DFT results

We ran DFT (PBEsol) on Hf4CoAg in F-43m and found that its volumetric mass density is 13.00 g/cm³, its formation energy with respect to competing phases is 37 meV per atom and its DOS(EF) is 1.22 per eV per atom.
We ran DFT (r2SCAN) on Mg7TcBe8Si16P32 in P1, no. 1 and found that its volumetric mass density is 2.48 g/cm³, its formation energy with respect to competing phases is 87 meV per atom and its cohesion energy is 4.02 eV per atom.
When the scandium chloride ScCl3 in R-3, no. 148 is calculated with rev-vdW-DF2, the volumetric mass density is 2.45 g/cm³ and the formation energy with respect to competing phases is -689 meV per atom. As measured, ScCl3 (R-3) has a density of 2.4 g/cm³ (298 K).
We ran DFT (r2SCAN) on FeBe intermetallic in Pm-3m, no. 221 (without spin polarization) and found that its volumetric mass density is 6.22 g/cm³, its cohesion energy is 3.96 eV per atom and its DOS(EF) is 1.577 per eV per atom.
When AgGeSiP3 in Cc, no. 9 is calculated with DFT (r2SCAN), the volumetric mass density is 4.15 g/cm³, the formation energy with respect to competing phases is 24 meV per atom and the cohesion energy is 3.68 eV per atom.
When TbAuGa2 intermetallic in Cmcm, no. 63 is calculated with DFT (r2SCAN), the volumetric mass density is 10.79 g/cm³, the formation energy with respect to competing phases is 0 meV per atom and the DOS(EF) is 0.36 per eV per atom.
We ran r2SCAN+rVV10 on the calcium samarium zinc antimonide CaSm16Zn7Sb32 in I-42m, no. 121 (without spin polarization) and found that its volumetric mass density is 7.38 g/cm³ and its DOS(EF) is 0.378 per eV per atom.
We ran optB88-vdW on tetradymite-type Bi2Te2Se in R-3m and found that its volumetric mass density is 7.42 g/cm³ and its formation energy with respect to competing phases is -10 meV per atom. Experimentally, Bi2Te2Se (R-3m) has a density of 8.08 g/cm³ (kawazulite, calculated from X-ray cell).
When Ta4Nb4Ru intermetallic in I4/mmm, no. 139 is calculated with r2SCAN+rVV10, the volumetric mass density is 12.81 g/cm³, the formation energy with respect to competing phases is -5 meV per atom, the cohesion energy is 7.63 eV per atom and the DOS(EF) is 0.99 per eV per atom.
We ran r2SCAN+rVV10 on the silver manganese bromide AgMnBr4 in P21/c, no. 14 and found that its volumetric mass density is 5.08 g/cm³, its formation energy with respect to competing phases is 29 meV per atom and its cohesion energy is 2.83 eV per atom.
We ran DFT (r2SCAN) on Zr2O in Pn-3m (no spin) and found that its volumetric mass density is 5.80 g/cm³, its cohesion energy is 6.47 eV per atom and its DOS(EF) is 1.686 per eV per atom.
When Mg2Pt intermetallic in I4/mcm, no. 140 is calculated with DFT (r2SCAN), the volumetric mass density is 7.20 g/cm³, the formation energy with respect to competing phases is -8 meV per atom, the cohesion energy is 3.77 eV per atom and the DOS(EF) is 0.23 per eV per atom.
When CuSbTe in C2/m, no. 12 is calculated with rev-vdW-DF2, the volumetric mass density is 6.21 g/cm³, the formation energy with respect to competing phases is 120 meV per atom and the DOS(EF) is 0.16 per eV per atom.
When the lithium barium tungsten oxide Li2Ba5W3O15 in P63mc, no. 186 is calculated with DFT (r2SCAN), the volumetric mass density is 7.23 g/cm³, the formation energy with respect to competing phases is -16 meV per atom and the cohesion energy is 6.05 eV per atom.
We ran r2SCAN+rVV10 on the potassium magnesium phosphide KMgP in P4/nmm, no. 129 and found that its volumetric mass density is 2.12 g/cm³, its formation energy with respect to competing phases is -172 meV per atom and its cohesion energy is 2.91 eV per atom.
We ran r2SCAN+rVV10 on Ca5BC4Cl3 in Cmcm and found that its volumetric mass density is 2.46 g/cm³, its formation energy with respect to competing phases is 27 meV per atom and its cohesion energy is 5.20 eV per atom.
When Cu2CdSiTe2S2 in C2, no. 5 is calculated with DFT (r2SCAN), the volumetric mass density is 5.25 g/cm³, the formation energy with respect to competing phases is 58 meV per atom and the cohesion energy is 3.40 eV per atom.
When the beryllium cobalt oxide Be15CoO16 in Cm, no. 8 is calculated with DFT (r2SCAN), the volumetric mass density is 3.28 g/cm³, the formation energy with respect to competing phases is 40 meV per atom and the cohesion energy is 6.18 eV per atom.
When AsSe2 in C2, no. 5 is calculated with vdW-DF3-opt2, the volumetric mass density is 5.19 g/cm³ and the formation energy with respect to competing phases is 26 meV per atom.
We ran DFT (r2SCAN) on Zr8V15SbO56 in R3 and found that its volumetric mass density is 2.96 g/cm³, its formation energy with respect to competing phases is 15 meV per atom and its cohesion energy is 6.29 eV per atom.
When In28Ga3SbO48 in P-1, no. 2 is calculated with DFT (r2SCAN), the volumetric mass density is 6.96 g/cm³, the formation energy with respect to competing phases is 28 meV per atom and the cohesion energy is 4.51 eV per atom.
When the calcium lanthanum gallium oxide CaLaGa3O7 in P21, no. 4 is calculated with DFT (r2SCAN), the volumetric mass density is 4.99 g/cm³, the formation energy with respect to competing phases is -3 meV per atom and the cohesion energy is 5.54 eV per atom.
We ran DFT (r2SCAN) on K2ThTe3 in C2/m and found that its volumetric mass density is 4.86 g/cm³, its formation energy with respect to competing phases is -178 meV per atom and its cohesion energy is 3.91 eV per atom.
When Hg5O4Cl2 in Ibam is calculated with DFT (r2SCAN), the volumetric mass density is 8.93 g/cm³, the formation energy with respect to competing phases is -8 meV per atom and the cohesion energy is 2.01 eV per atom. As measured, it has a density of 9.5 g/cm³ (pinchite, natural mineral specimen, specific gravity).
When NbW5 intermetallic in Cmmm, no. 65 is calculated with DFT (r2SCAN), the volumetric mass density is 17.30 g/cm³, the formation energy with respect to competing phases is -4 meV per atom, the cohesion energy is 7.76 eV per atom and the DOS(EF) is 0.37 per eV per atom.
When Sc3Tl intermetallic in P63/mmc, no. 194 is calculated with DFT (r2SCAN), the volumetric mass density is 6.10 g/cm³, the formation energy with respect to competing phases is -5 meV per atom, the cohesion energy is 3.83 eV per atom and the DOS(EF) is 0.87 per eV per atom.
We ran DFT (r2SCAN) on SrLa4Pt4 intermetallic in I4/m, no. 87 and found that its volumetric mass density is 8.53 g/cm³, its formation energy with respect to competing phases is 31 meV per atom, its cohesion energy is 5.57 eV per atom and its DOS(EF) is 0.65 per eV per atom.
We ran DFT (r2SCAN) on Mg3SeS2 in Cc and found that its volumetric mass density is 2.51 g/cm³, its formation energy with respect to competing phases is 27 meV per atom and its cohesion energy is 3.84 eV per atom.
When the radium strontium zirconium oxide Ra4SrZr5O15 in R-3m, no. 166 is calculated with DFT (r2SCAN), the volumetric mass density is 7.43 g/cm³, the formation energy with respect to competing phases is 13 meV per atom and the cohesion energy is 6.67 eV per atom.
When the cesium palladium selenide Cs2Pd3Se4 in Fmmm, no. 69 is calculated with DFT (r2SCAN), the volumetric mass density is 5.62 g/cm³, the formation energy with respect to competing phases is -84 meV per atom and the cohesion energy is 3.51 eV per atom.
When Mg3Ta2Al18 intermetallic in Fd-3m, no. 227 is calculated with DFT (r2SCAN), the volumetric mass density is 3.83 g/cm³, the formation energy with respect to competing phases is -2 meV per atom, the cohesion energy is 3.86 eV per atom and the DOS(EF) is 0.33 per eV per atom.
We ran DFT (r2SCAN) on Ta8Sn in Immm and found that its volumetric mass density is 15.67 g/cm³, its formation energy with respect to competing phases is 58 meV per atom, its cohesion energy is 7.45 eV per atom and its DOS(EF) is 0.89 per eV per atom.